Computed values

| Formula | Space group | Case | Method | Remark | Result |
|---|---|---|---|---|---|
| HCOOH* + I* → HCOO* + HI* on Mo(321) predosed to 5.4 I per nm² | - | A = 1.11 nm² | rev-vdW-DF2 | this method missed its lab check on clean surfaces' barriers; the layer rearranges into a higher form than its reference, and a lower one may exist; the path's real top is probably higher; only an estimate, as no saddle converged | E_a relative to separately adsorbed reactants 0.74 eV; reverse barrier height, E_b,rev, from products at infinite separation on the surface 0.30 eV |
| wurtzite GaN | P63mc | Mn on Ga's site next to Zn on Ga's site, charge -1, spin 2, about Cs symmetry, nucleus: Ga with 4 N at 1.91 to 1.96 Å, 3.17 Å from the atom with the most spin, mean of 2 alike | DD-PBE0 on HSE06 geometries | the isotropic part lacks core polarization | ⁶⁹Ga isotropic hyperfine coupling 26.3 MHz; b(⁶⁹Ga) (axial hf term, A∥ = a + 2b) 1.62 MHz |
| clean Si(001)-2×1, strained by +1.5% in its plane | - | neutral As atom on Si's site, simulation cell of area 2.44 nm² | r2SCAN+rVV10 | this method missed its lab check; a carrier lies partly on the slab's underside; the reference's carrier lies at the surface, so it depends on that one's depth | segregation energy from the ninth atomic layer to the sixth atomic layer, negative if favorable -0.12 eV |
| pristine rutile SnO2(110) | - | etch step *SnBr2 + HBr(g) → *SnBr2-Br + H (on 1 O) (HBr splitting its H-Br bond; once the site has reacted with 2 HBr), in-plane cell area of 1.29 nm² | HSE06-D3(BJ)//r2SCAN+rVV10 | sensitive to the slab's thickness | computed band gap of the thin slab before the reaction step, including surface states 1.90 eV; slab HOMO energy vs. vacuum before the reaction step -8.02 eV; position of the slab's lowest empty level prior to reaction, with the vacuum level set to zero -6.12 eV |
| amorphous ZnSnO3 | - | one H2O molecule, at one cell's bottleneck, in a ring of 3 Sn, 2 Zn and 5 O atoms, centred 1.67 Å from the nearest atom of the undisturbed glass, closest contact H to O 1.27 Å | r2SCAN+rVV10 | not checked against measurements; a learned potential made the glass; bonds of the glass change; for the intact gas, which may also react with the glass; the energy may include a settling of the glass; a lower site may be missing | migration barrier from the lowest-energy site to the highest saddle point on the most favorable path through the glass 3.14 eV |
| Ta_Si substitutional defect at the (131) twin boundary in C54-type TiSi2 | - | one impurity atom per 0.73 nm², a being the shortest cell edge and c the longest | GGA-PBEsol | not checked against measurements | Rice-Wang change in work of separation per solute atom, solute left in its as-cleaved position (negative if embrittling) 0.22 eV |
| a Si vacancy near the interface of SiO2 on Si0.75Ge0.25(001) strained to Si | - | 0.9 Å into the Si0.75Ge0.25 from interface 1 | TASK | one site in one model; the defect moves or rebonds away from this site; includes a wider rearrangement of the stack; the same calculation in HSE06 missed its lab check | energy of the 0/-1 transition level relative to the valence-band edge of Si0.75Ge0.25 0.49 eV |
| α-cristobalite SiO2(101) surface with 4.9 single silanol groups per nm² | - | band of the O-H stretch of OH bonded to Hf (one mode per cell) at the reacting site after the step O-Hf(OMe)3* + H2O → O-Hf(OH)(OMe)2* + MeOH (earlier: Hf(OMe)4 monomer binds at O-H and loses OMe as MeOH), simulation cell of 1.6 nm² | GGA-PBEsol | such values missed their lab check in r2SCAN+rVV10; the product may have lower forms | harmonic frequency ω 3716 1/cm |
| non-crystalline InGaZnO4 carrying 6.9 OH per nm² of surface | - | C atom (in C8H23N2Si; bonded to 3 H and C; one of 4 alike) of reacted SiH2(NEt2)2 (turned into C8H23N2Si (with H from the slab, on Ga and O)), θ = 0.43 nm⁻² | HSE06 ΔSCF on r2SCAN+rVV10 geometries | not checked against measurements; one small patch, and a learned potential made the glass; the surface is metastable, as it has a lower form; other products may be lower | C 1s core-level shift (CLS) relative to C bonded to 3 H and C in gas-phase SiH2(NEt2)2 -0.32 eV |
| rhombohedral LaAlO3 | R-3c | interstitial N | HSE06 hybrid DFT | a lower state may be missing; this method missed its lab check on levels | emission bandwidth at 300 K for electron capture by a center of charge 0 0.81 eV |
| Ge | Fd-3m | interstitial C at the 30° Shockley partial, Burgers vector 1/6⟨112⟩, line along ⟨110⟩, glide plane (111), core structure: glide set, with its core atoms paired along the line, one defect per 16.1 Å of line | HSE06 on r2SCAN geometries | the same calculation in r2SCAN missed its lab check in Si; an electronic state is unsure | dislocation binding energy with the Fermi level at the middle of the band gap, positive if attractive, defect charge 0 in the bulk and -1 at the dislocation core 1.69 eV; segregation energy to the dislocation for charge state 0, sign chosen so that positive means attraction 1.64 eV |
| Pca2_1 Hf0.5Zr0.5O2 (111) slab in vacuum (6 cation layers) | - | polar axis c, Hf and Zr in alternate planes, with 1 × (OH⁻ added on the positive face and H⁺ added on the negative face), doped with 1 Sr for Hf and 1 O vacancy per 45 Å² cell, dopants in the outermost cation layer at the polarization's negative face | r2SCAN+rVV10 | not checked against measurements; includes a lasting rearrangement of the host | solution energy relative to rock-salt SrO and monoclinic HfO2 -1.395 eV per Sr |
| Bi2Te3 | R-3m, #166 | cleavage along the (0001) plane, Bi2Te3-type structure | r2SCAN+rVV10 | this method missed its lab check; leaves out plastic flow and lattice trapping | Griffith fracture toughness K_Ic (min. over crack front orientations) 0.101 MPa m^0.5; highest mode-I Griffith critical stress intensity K_G among all crack-front directions 0.102 MPa m^0.5 |
| reactant complex of the gas-phase abstraction CuCl + GeH3 → Cu + GeH3Cl | - | spin multiplicity 2 | ωB97X-D3(BJ) | - | S − ΣS(free reactants) at 298 K, 1 bar -127.7 J/(mol K); Cu–Ge bond length (additional bond between the reactants) 2.31 Å; Cu-Ge Mayer bond order (extra bond between the reactants) 0.72; Cu–H bond length (additional bond between the reactants) 1.64 Å; Cu-H Mayer bond order (extra bond between the reactants) 0.42; Σq_Hirshfeld (atoms of reactant 1) -0.07 e |
| single aluminum adatom on rhodium (111) subjected to 3% in-plane biaxial compression | - | - | transition-state theory on r2SCAN+rVV10 with PBEsol's prefactor | not checked against measurements; the slab's magnetism may be an artefact | hopping rate per path in the easiest direction at 25 °C 4.9e+09 s⁻¹; hopping rate per path in the easiest direction at 100 °C 1.8e+10 s⁻¹; hopping rate per path in the easiest direction at 250 °C 8.4e+10 s⁻¹ |
| CoAl | Pm-3m, #221 | vacancies created by randomly removing Al atoms, 6.1 defects per 100 total sites or 12% of Al sites, initial moments parallel, no phonons, isotropic average, spin-up and spin-down conductivities summed | r2SCAN + Kubo-Greenwood on PBEsol geometries | spin mixing could raise it; some moments ended antiparallel, which may not be the lowest order; not fully relaxed; this functional tends to overestimate metals' moments | ρ_0 56.5 μΩ·cm; ratio of residual resistivity ρ_0 to defect content 9.2 μΩ cm per % of sites |
| bare Ru(0001) slab | - | surface Ru atom (bonded to H and 9 Ru; level with the adsorbate-free surface's top heavy atom) beside intact adsorbed SiH2(NHtBu)2, θ = 0.63 nm⁻² | PBEsol ΔSCF on r2SCAN+rVV10 geometries | its lab check passed, but had no case like this; at best metastable, as a reacted form is lower | E_B(Ru 3d5/2) (E_F = 0, calibrated to one experimental line) 279.70 eV; Ru 3d5/2 core-level shift with respect to the substrate line -0.30 eV |
| a Si dangling bond (backed by three Si) near the interface of HfSiO4 on Si(001) | - | 0.5 Å into the Si from interface 2, the lower (001) face of Si against HfSiO4, total charge 0, reaction: Si• + H2O → Si-OH + H | r2SCAN + transition-state theory with a kT/h prefactor | one path at one site in one model; the released atom ends up bonded, not free; an end point may not be fully relaxed; more than one step, with one saddle converged; the path dips below its start; not checked against measurements | log10 k_f (k_f in s⁻¹, ZPE-corrected) at 125 °C 5.4; log10 k_f (k_f in s⁻¹, ZPE-corrected) at 400 °C 8.7 |
| O-site Cl dopant in amorphous InGaZnO (In/Ga/Zn = 10/1/1) | - | E_F at the CBM, chemical potentials referenced to ½Cl2 and ½O2 | HSE06 (relaxed in HSE06) | a learned potential made the glass; not checked against measurements; some sites trap no further electrons | site-to-site variation (standard deviation) of ΔH_f for the defect with charge +1 0.72 eV |
| galena (PbS) | - | Li_i defect | r2SCAN+rVV10 | - | Q_Bader(Li), q = +1 0.87 e |
| 4H-SiC | - | Ag_i defect, 4H polytype, charge +1, atom: C with 4 Si at 1.82 to 2.07 Å and 1 Ag at 2.11 Å, 2.1 Å from the defect | PBEsol ΔSCF on r2SCAN geometries | such values missed their lab check | C 1s core-level shift relative to the same site in the perfect crystal 0.68 eV; C 1s core-level binding energy shift relative to the average over C sites in the perfect crystal 0.65 eV |
| O_i near the a-SiO2/a-InGaZnO4 interface | - | 4.7 Å from interface 1 inside amorphous InGaZnO4, coordinated by 1 Ga + 1 In + 1 O in the +2 charge state and by 2 Ga + 2 In in the -2 state | TASK | one site in one model; one charge is only metastable; the glass itself may hold the carrier; its depth differs with its charge; the same calculation in HSE06 missed its lab check | Fermi level above the amorphous InGaZnO4 VBM at which charge states +2 and +1 have equal formation energy -0.06 eV |
| the gas-phase dissociative ionization e⁻ + Sc(NMe2)2(OH) → Sc(NMe2)(OH) + NMe2⁺ (rearranged) + 2 e⁻ | - | - | PBE0-D3(BJ)//ωB97X-D3(BJ) | not checked against measurements | thermodynamic energy threshold E_thr at 0 K 9.46 eV |
| amorphous In-Ga oxide (In:Ga = 2:1) | - | O atom (bonded to 2 In and 2 Ga; 3.22 Å from the defect) at an O vacancy holding one H (charge +1; as H on metal; the missing O was bonded to 2 In and 1 Ga; nearest metals Ga at 1.9 Å, In at 2.3 Å, In at 2.6 Å, In at 3.2 Å and In at 3.4 Å) | r2SCAN meta-GGA | such values missed their lab check; a learned potential made the glass | ¹⁷O quadrupolar coupling constant C_Q -2.24 MHz; quadrupole asymmetry parameter η 0.50 |
| C | Fd-3m, #227 | (Mg_C + H_i) complex, charge +1, spin 1, about C3v symmetry, nucleus: C with 4 C at 1.50 to 1.55 Å, 2.34 Å from the atom with the most spin, mean of 3 alike | HSE06 hybrid DFT | - | smallest-magnitude principal value of the ¹³C hyperfine tensor 5.89 MHz; ¹³C hyperfine tensor eigenvalue with the second-largest absolute value 6.08 MHz; ¹³C hyperfine tensor eigenvalue with the largest absolute value 11.5 MHz; part of the ¹³C hyperfine constant a_iso due to core-electron spin polarization -1.71 MHz |
| wurtzite AlN | P63mc, #186 | Pd_Al defect, charge +1, spin 1, about C3v symmetry, nucleus: Al with 4 N at 1.88 to 1.98 Å, 4.82 Å from the atom with the most spin | PBEsol on HSE06 geometries | - | ²⁷Al C_Q 7.04 MHz; Voronoi spin population of the atom 0.000 electrons |
| cleavage of Si3H8* into SiH3SiH2SiH2* and H* on NiSi(111) with Ni/Si termination and 1.9 preadsorbed Cp per nm² | - | A = 1.54 nm² | optB88-vdW//rev-vdW-DF2 | the same calculation in rev-vdW-DF2 missed its lab check on clean surfaces' barriers; getting through the layer probably has a higher barrier; the clean surface's cell may differ in width | coverage-induced shift of the transition-state energy from its clean-surface value, both relative to the gas phase 0.04 eV |
| AlSb | F-43m, #216 | primary knock-on aluminum atom, 9.95 eV transferred to an atom coordinated to 4 Sb, single event, 144 atoms per cell, 0 K, initial momentum along [0.27 -0.77 1], 48° off the direction to a bonded atom, Al lying 4.2 Å downrange at a lateral offset of 1.1 Å | r2SCAN molecular dynamics | - | E_kin of the PKA at 35.76 fs 5.54 eV; E_kin of the PKA at 53.7 fs 3.26 eV; E_kin of the PKA at 81.05 fs 1.82 eV; E_kin of the PKA at 123.69 fs 0.51 eV; E_kin of the PKA at 181.85 fs 0.24 eV; E_kin of the PKA at 274.38 fs 0.05 eV |
| amorphous In-Ga-Zn oxide (In:Ga:Zn = 4:2:3) | - | O atom (of a hydroxyl; neighbours Zn at 1.99 Å (which has 4 O), In at 2.24 Å (4 O), In at 2.44 Å (6 O); H at 0.973 Å; 0.97 Å from the defect) at interstitial H (charge -1; as a hydroxyl; nearest metals Zn at 2.4 Å, In at 2.7 Å, In at 2.8 Å, In at 2.8 Å and Ga at 3.4 Å) | r2SCAN ΔSCF | a learned potential made the glass; it may ionize in a larger cell; metals trap two of the electrons, and in HSE06 such forms are almost never as stable as charge +1; includes a lasting rearrangement of the glass; without the cell's charged background, about 0.2 eV higher per unit of positive charge | O 1s binding energy relative to the average for oxygen in the defect-free film 2.08 eV |
| SiO2/4H-SiC(11-20) interface with one nearby Si atom replaced by C | - | a-SiO2 side, 2.1 Å from interface 2, site with 4 O nearest neighbors | HSE06 hybrid DFT | one site in one model; its rebonding leaves an atom further out short of a bond; involves a charge that breaks a bond of the interface's own; its depth differs with its charge | total spin magnetization in charge state -2 0.00 Bohr magnetons; d_min of the C atom (bond to O, q = -2) 1.207 Å; IAO-based partial atomic charge on C at total charge -2 0.77 e |
| a single W adatom on Ag(111) under 3% of biaxial compression | - | - | GGA-PBEsol | not checked against measurements | lowest-barrier direction's hop activation energy 0.023 eV |
| beta-Ga2O3 | C2/m, #12 | (Ca_Ga + In_Ga) complex, charge 0, spin 1/2, on the Ga site with 6 O at a mean 2.00 Å and the Ga site with 6 O at a mean 2.00 Å, about C1 symmetry, nucleus: Ga with 4 O at 1.81 to 1.90 Å, 1.9 Å from the atom with the most spin | HSE06 hybrid DFT | - | C_Q(⁶⁹Ga) 36.2 MHz; η 0.19; Voronoi spin population of the atom -0.005 electrons; s contribution to the site's PAW-sphere spin magnetisation -0.004 electrons; net p-electron spin within the atom's projector augmented-wave sphere -0.009 electrons; integrated d spin density inside the atomic PAW sphere 0.006 electrons |